Calculated properties

F1 Mg1 O4 Tc1 (space group C2/c) by r2SCAN+rVV10 → atomic volume 14.2 A^3/atom
RbTlIn2Te4 (space group P4/mcc) by r2SCAN+rVV10 → total magnetic moment per atom 0.00 Bohr magnetons per atom
O12 Sc6 W1 (space group R-3) by an optimally tuned hybrid (PBE-based) → tuned short-range Fock exchange fraction α 26.5 %, Wannier spread Ω of the orbital used for tuning 1.10 Å²
Ca3Sn2Se2S3 (space group I4/mmm), (114) surface by r2SCAN+rVV10 → E_surf 0.56 J/m2